Q: What does r²SCAN+rVV10 give for a surface Si atom (bonded to 3 N, and to F of the adsorbate; 0.3 Å below the adsorbate-free surface's top heavy atom) beside intact adsorbed CHF3 on bare β-Si3N4(0001) (coverage 0.67 per nm²) (remark: the surface is metastable, as it has a lower form; at best metastable, as a reacted form is lower)?
A: The minimum Si–N bond length is 1.61 Å, the distance from Si to its farthest bonded N neighbor is 1.78 Å and the r(Si_surf–F_ads) is 1.80 Å.